Simulation summary

r²SCAN predicts that a B–C defect pair (B_{Si}–C_{Si}) in β-silicon nitride (space group P6_3/m, no. 176) (in its lowest form at each charge) (remark: the pair may not be bound; not checked against measurements) has a min eig(Pij), elastic dipole tensor, q = -1, EF − E_VBM = 0 (positive for expansion) of -29.1 eV, an intermediate principal value of the force dipole tensor (elastic dipole, positive for dilation of the crystal) in the -1 charge state, EF at the valence band top of -27.8 eV and a maximum principal elastic dipole, charge -1, EF − E_VBM = 0 (positive for expansion) of -26.9 eV.
transition-state theory on PBEsol gives an isolated Rh adatom on 1 ML pseudomorphic Cu/Rh(111) (remark: not checked against measurements; the added element's arrangement is assumed; the prefactor is assumed, and may be tenfold off; only a scale, as the barrier is under 3 kT) a per-path rate constant for adatom exchange with a surface atom at 250 °C of 2.1e+11 s⁻¹ and a per-path rate constant for adatom exchange with a surface atom at 400 °C of 3.8e+11 s⁻¹.
PBE0-D3(BJ)//ωB97X-D3(BJ) gives the gas-phase dissociative ionization e⁻ + InMe2(CH2SiMe3) → InMe2 + CH2SiMe3⁺ (rearranged) + 2 e⁻ (remark: not checked against measurements) a thermochemical threshold Eth(0 K) of 9.05 eV.
r²SCAN molecular dynamics gives the recoil ejection of Si from the surface of bare Si(111), with adatoms and rest atoms (2×2) (kick along the outward normal to the Si atom, which has 3 Si-Si bonds to the surface and lies 0.70 Å below the highest atom, 1.54 nm² cell at 0 K, one trajectory after a recoil of 7.681 eV) a maximum attractive force on the departing Si atom of 4.17 eV/Å, an outward normal displacement of Si at peak force of 1.07 angstrom, a polar emission angle as the Si comes clear of the surface of 1 °, a surface-parallel component of the Si kinetic energy at escape of 0.00 eV, a substrate kinetic energy as the silicon atom escapes from the surface of 0.26 eV and a maximum slab-atom displacement d_max as the Si clears the surface of 0.28 angstrom.
detailed balance with unit sticking on optB88-vdW//rev-vdW-DF2 predicts that SiH3CH2CHCH2 adsorbed on the (010) surface of NiSi with mixed Ni/Si termination (lattice parameters b < a < c) (remark: the same calculation in rev-vdW-DF2 missed its lab check on binding energies) has a desorption rate constant at 200 °C, log10(k/s⁻¹) of -6.5, a desorption rate constant at 300 °C, log10(k/s⁻¹) of -1.9 and a desorption rate constant at 400 °C, log10(k/s⁻¹) of 1.3.
HSE06 ΔSCF on r²SCAN geometries gives a Ga atom (with a share of the trapped electrons; neighbours O at 1.90, 1.93 and 1.98 Å; nearest metal Ga at 2.40 Å; 2.52 Å from the defect) at interstitial H (charge -1; as a hydroxyl; nearest metals Zn at 2.5 Å, Ga at 2.5 Å, Ga at 2.6 Å, Ga at 2.8 Å and Ga at 3.2 Å) in a-InGaZnO (In:Ga:Zn = 2:3:1) (remark: not checked against measurements; a learned potential made the glass; metals trap two of the electrons, and in HSE06 such forms are almost never as stable as charge +1; without the cell's charged background, about 0.2 eV higher per unit of positive charge) a Ga 2p BE shift vs. mean Ga BE of the defect-free film of -0.34 eV.
scalar-relativistic ωB97M-V gives an isolated neutral Mn–I atom pair (lowest electronic state found, relative to the separate atoms) (remark: not checked against measurements) a pair interaction energy at an interatomic distance of 0.3 Å of 8315.7 eV, a pair interaction energy at an interatomic distance of 0.35 Å of 5624.4 eV, a pair interaction energy at an interatomic distance of 0.4 Å of 3951.1 eV, a pair interaction energy at an interatomic distance of 0.45 Å of 2854.6 eV, a pair interaction energy at an interatomic distance of 0.5 Å of 2065.9 eV and a pair interaction energy at an interatomic distance of 0.6 Å of 1113.1 eV.
B3LYP-D4/C-PCM gives the fifth transition state in the aqueous cleavage of the Si-N bond of SiF3-NHSiH3 (a cluster model of silicon nitride) by NH2O⁻ (3 further explicit waters, etchant at 1 mol/L, associative path; at this point: H transfer) a distance between the central Si and the leaving N of 1.884 angstrom and an absolute value of the imaginary frequency of 1086 cm⁻¹.
HSE06 (partly with r²SCAN force constants) + T-matrix and Boltzmann transport gives a Zn interstitial in cubic boron arsenide (space group F-43m, no. 216) (charge +2, no free-carrier scattering, 1e20 defects/cm³, 300 K, relaxation-time approximation) (remark: the same calculation in r2SCAN missed its lab check on dopants that give free carriers) a vibrational frequency below which modes carry 50% of the phonon heat flux of 2.1 THz and a phonon mean free path Λ corresponding to a normalized cumulative thermal conductivity of 50% of 710 nm.
rev-vdW-DF2 predicts that gaseous AgC17H34O2P, the monomer of Ag2(thd)2(PEt3)2 (from the crystal with space group P-1, 2 formula units per primitive cell) has a net dipole moment of 5.46 D.
HSE06 on r²SCAN geometries predicts that a Zn atom (neighbours O at 1.90, 2.05, 2.24 and 2.30 Å; H at 1.66 Å; nearest metal In at 3.07 Å; 1.66 Å from the defect) at interstitial H (charge -1; as H on metal; nearest metals Zn at 1.7 Å, In at 1.9 Å, Zn at 3.0 Å, Ga at 3.3 Å and Ga at 3.5 Å) in low-density non-crystalline InGaZnO4 (mass density 5.53 g/cm³) (remark: such values missed their lab check; a learned potential made the glass; usually not the lowest form at this charge; the sign means little, as η is near 1) has an electric quadrupole interaction constant C_Q(⁶⁷Zn) of -20.5 MHz and a quadrupolar asymmetry of 0.94.
r²SCAN-D4//PBE0-D3(BJ) gives the gas-phase reaction Ti(NMe2)4 + SiH4 → TiH(NMe2)3 + SiH3(NMe2) (remark: not checked against measurements) a 298 K reaction enthalpy of 60.7 kJ/mol.
ωB97M-V//r²SCAN+rVV10 predicts that the reaction N-H* + SiH3Me → N-SiH2Me* + H2 (SiH3Me = methylsilane) on amorphous Si2N2O with 1.7 NH2, 3.4 OH and 3.4 NH per nm² (1.18 nm² cell) (remark: not checked against measurements; its edge-sharing tetrahedra may be unusually reactive; one patch of a glass that a learned potential made; the slab has a lower form) has a reaction energy with the products still adsorbed, referenced to the separated reactants of -0.62 eV, a ΔEr for non-interacting reactants going to non-interacting products of -0.56 eV and a gaseous product desorption energy of 0.06 eV.
r²SCAN predicts that Al3Sc(111) / TaN(0001) (WC type, N-terminated) coincidence interface containing interstitial C (one solute atom per 0.87 nm², matched at 1:4 surface cells, rotated by 0°, TaN strained by -1.6% and -1.6%) (remark: not checked against measurements; an idealized interface, with no sites tried inside the TaN; the conductor would break within itself first; the fracture surfaces are metastable) has an E_seg,FS (interstitial site in bulk Al3Sc, solute on the Al3Sc fracture surface, negative if favourable) of -0.68 eV.
rev-vdW-DF2//r²SCAN+rVV10 predicts that the reaction F(g) → F(surface) on TiN(111), with a full layer of O in the places of the next N, after adsorbing 6.5 F per nm² (0.93 nm² cell) (remark: not checked against measurements; a rebuilt layer, which a real surface needn't reach) has an average reaction energy from zero to this coverage of -4.69 eV.
DD-RSH-CAM predicts that a Cl interstitial in magnesium aluminate spinel (space group Fd-3m, no. 227) (remark: a lower state may be missing; not converged with the cell's size; the host's gap may be too wide; the guest may have taken a host atom's site; this method missed its lab check) has a (+1/0) CTL above the VBM of 4.76 eV, a (+1/0) CTL below the CBM of 4.47 eV, a (0/−1) CTL above the VBM of 5.07 eV and a (0/−1) CTL below the CBM of 4.17 eV.